| compound | space group | theory | bulk modulus B [GPa] |
|---|---|---|---|
| Sr6ZnIn | I4/mmm | r2SCAN | 18 |